Mn3Cr3Sn2O16 (Cm)
functional: r2SCAN+U
magnetic moment per atom: 0.62 μB/atom

Cs2ZnCrS4 (Fddd)
functional: r2SCAN+rVV10
average Bader charge of Cs: 0.83 e
average Bader charge of Zn: 0.88 e
average Bader charge of Cr: 1.37 e
average Bader charge of S: -0.98 e

Tl4Bi3InS8 (R-3m)
functional: r2SCAN+rVV10
number of 6s electrons per thallium atom in filled states: 1.9
centre of gravity of the occupied Tl 6s states with respect to the top of the valence band: -4.81 eV
number of 6p electrons per thallium atom in filled states: 1.0
number of 6s electrons per bismuth atom in filled states: 2.0
centre of gravity of the occupied Bi 6s states with respect to the top of the valence band: -10.33 eV
number of 6p electrons per bismuth atom in filled states: 2.2

Ti4Co7Ge6 (Im-3m)
functional: r²SCAN
unsigned quadrupole coupling constant (QCC) of Ge: 15.1 MHz
highest ν_NQR(Ge): 2.52 MHz

ScPtSi2 (Cmcm)
functional: r²SCAN
reflectance dip wavelength: 480 nm
dip reflectance: 44 %

HfAl7 (Fm-3m)
functional: r²SCAN
average Bader charge of Hf: 0.75 e
average Bader charge of Al: -0.11 e

SnBiSb (P3m1)
functional: r2SCAN+rVV10
EFG tensor eigenvalue V_zz for Bi: -0.58 ×10²¹ V/m²
η_Q(Bi): 0.00
unsigned quadrupole coupling constant (QCC) of Bi: 5.88 MHz
highest ν_NQR(Bi): 0.980 MHz
EFG tensor eigenvalue V_zz for Sb: 1.86 ×10²¹ V/m²
η_Q(Sb): 0.00

NaTlCaBr4 (Imma)
functional: r2SCAN+rVV10
density-of-states mass of conduction electrons: 1.6 m0
effective DOS N_c (T = 300 K): 5e+19 per cm³
CB1–CB2 separation: 0.11 eV
hole effective mass: 1.4 m0
hole DOS effective mass: 5.6 m0
effective density of states at the valence band edge at 300 K: 3.3e+20 per cm³

RbVBP2O8(OH) (P21/c)
functional: r2SCAN+U
bulk modulus B_0: 46 GPa

Sr2Ir4Sn3Ge (P-4m2)
functional: r²SCAN
EFG tensor eigenvalue V_zz for Sr: 1.42 ×10²¹ V/m²
η_Q(Sr): 0.20
unsigned quadrupole coupling constant (QCC) of Sr: 10.5 MHz
highest ν_NQR(Sr): 1.74 MHz
EFG tensor eigenvalue V_zz for Ge: -5.00 ×10²¹ V/m²
η_Q(Ge): 0.00

CrReO4 (C2/m)
functional: r2SCAN+U
average Bader charge of Cr: 1.92 e
average Bader charge of Re: 2.51 e
average Bader charge of O: -1.11 e

Mn5Ir (Amm2)
functional: r²SCAN
remark: metallic, and in good metals electrons carry most of the heat
bulk modulus divided by modulus of rigidity: 2.06
longitudinal speed of sound: 4.48 km s⁻¹
transverse speed of sound: 2.43 km s⁻¹
Debye velocity: 2.71 km s⁻¹
T_D: 334 K
κ_ph,min: 0.89 W/mK

Ce2AcCuN4 (Cmcm)
functional: r2SCAN shifted to the HSE06 gap
n(0): 3.15
ε_∞: 9.90
RI at 589 nm: 3.84
birefringence Δn at long wavelengths: 0.080
Δn(589 nm): 0.323
direct absorption edge (α = 1 μm⁻¹): 1.84 eV

C6H5N3OS (P21)
functional: r2SCAN+rVV10
calculated band gap: 2.80 eV

Y2PdIn8 (P4/mmm)
functional: r²SCAN
formation energy per atom: -0.52 eV per atom

MgCu4Zn2 (I4/mmm)
functional: r²SCAN
product of resistivity and electron mean free path along the least favourable axis: 10.0 ×10⁻¹⁶ Ω m²